First-principles data

When He migration by the interstitial mechanism in SnO [P4/nmm] (tetragonal, charge 0) is calculated with HSE06, the migration barrier in the (0 0 1) plane is 0.49 eV.
We ran r²SCAN on Ga on Si's site next to vanadium (V, which isn't a vacancy) on Si's site in 4H-SiC [P63mc] and found that its (0/-1) thermodynamic transition level above the valence band edge is 1.47 eV and its (-1/-2) thermodynamic transition level above the valence band edge is 2.37 eV.
We ran r²SCAN on the Ti$_9$O$_2$N$_4$ (11$\bar{2}$3) surface [#165] (half a plane of O$_2$N$_4$ termination above 9 Ti) and found that its directionally averaged tensile surface stress is 1.1 N/m.
When the C$_{13}$H$_{14}$Cl$_2$N$_2$Zn (001) surface [#11] (Cl termination above 2 H, from the bulk band edges) is calculated with HSE06, the electron affinity is 2.95 eV.
We ran r²SCAN on the Al–Ti complex (AlHf–TiHf) in m-HfO$_2$ and found that its pair binding energy (> 0 is attractive) for $\mathrm{Al_{Hf}}^{0}$ + $\mathrm{Ti_{Hf}}^{0}$ → ($\mathrm{Al_{Hf}}$-$\mathrm{Ti_{Hf}}$)$^{0}$ is 0.16 eV, its pair binding energy (> 0 is attractive) for $\mathrm{Al_{Hf}}^{-1}$ + $\mathrm{Ti_{Hf}}^{0}$ → ($\mathrm{Al_{Hf}}$-$\mathrm{Ti_{Hf}}$)$^{-1}$ is 0.12 eV, its pair binding energy (> 0 is attractive) for $\mathrm{Al_{Hf}}^{-1}$ + $\mathrm{Ti_{Hf}}^{-1}$ → ($\mathrm{Al_{Hf}}$-$\mathrm{Ti_{Hf}}$)$^{-2}$ is -0.12 eV and its pair binding energy (> 0 is attractive) for $\mathrm{Al_{Hf}}^{-1}$ + $\mathrm{Ti_{Hf}}^{-2}$ → ($\mathrm{Al_{Hf}}$-$\mathrm{Ti_{Hf}}$)$^{-3}$ is -0.21 eV.
We ran r²SCAN on the (110) surface of Nb2RuPtSn2 [I-42d] (ending in Nb2RuPtSn2 over Nb2RuPtSn2) and found that its directionally averaged tensile surface stress is 2.1 N/m.
When antisite Y on the Sc sublattice (YSc) in yttrium scandium oxide YScO$_3$ [#73] (Wyckoff 8c, x = 0.46, y = 0, z = 0.25, in the chemical potential limit that most favors the defect) is calculated with r²SCAN with HSE06 band edges (remark: further charges may be stable), the energy of defect formation with the Fermi level at the gap centre is -0.07 eV.
When Ni on Ge's site in Na4GeO4 [P-1] is calculated with r²SCAN with HSE06 band edges, the number of unpaired electrons (q = +1) is 5, the number of unpaired electrons (q = 0) is 4 and the number of unpaired electrons (q = -1) is 3.